Calculated properties

compound	symmetry	functional	computed E_gap [eV]
Al2 As1 B1 N2	P3m1	WC	0.63